crystal, system, method, remark, result
monolayer MoSe2/TiS2, -, r2SCAN+rVV10 with HSE06 band edges, "this method failed a lab check: a barrier's change between two contacts, against spectra", electron injection barrier 1.72 eV; hole injection barrier 0.085 eV
CaSi on AlGaN2(000-1), -, r2SCAN with HSE06 band edges, this method failed its lab check, electron injection barrier 2.12 eV; hole injection barrier 2.07 eV
substitutional C on the Si site at the TiSi(001)/Si(111) interface, 1.95×10¹⁴ cm⁻², HSE06 hybrid DFT, another sort of site lies lower; a lone dopant may differ; an idealized interface; the same calculation in r2SCAN failed its lab check, Schottky barrier height for electrons 0.35 eV; Schottky barrier height for holes 0.80 eV
Ni2Si on 4H-SiC(000-1), -, r2SCAN meta-GGA, -, specific interface energy γi 1.91 J/m^2